(100)-oriented tetragonal TiGeO₄ surface (#119), film thickness 7.4 Å by DFT-HSE06 → computed energy gap 4.6 eV